{"formula": "MnNiPdSe6", "sg": "P312", "xc": "SCAN+rVV10", "remark": "not the ground state", "cell volume per atom [A^3/atom]": 20}
{"formula": "CuZr2", "sg": "C2/m", "xc": "DFT-r2SCAN", "shortest Zr–X distance (X in the first shell) [Å]": 2.687, "d_max from Zr to its first coordination shell [Å]": 3.317}